DFT results

We ran optB88-vdW//rev-vdW-DF2 on Ru(acac)2(ads) on Ru(0001) at a precoverage of 15.7 Si nm⁻² (1.59 nm² cell, acac: acetylacetonate) (remark: the same calculation in rev-vdW-DF2 missed its lab check on clean surfaces; the search may have missed a lower arrangement of the layer; it binds differently on the clean surface) and found that its E_ads − E_ads(clean surface), positive if weaker is -0.33 eV. We ran rev-vdW-DF2 on adsorbed MoCl4 on Mo(110) with preadsorbed NH at 7.1 per nm² (surface cell area 1.12 nm²) (remark: this method missed its lab check on clean surfaces; the layer rearranges into a higher form than its reference, and a lower one may exist; it may split as it lands; an adsorbed state may be short-lived; the layer has a lower arrangement that the search missed; the search may have missed a lower arrangement of the layer) and found that its E_ads − E_ads(clean surface), positive if weaker is 0.84 eV.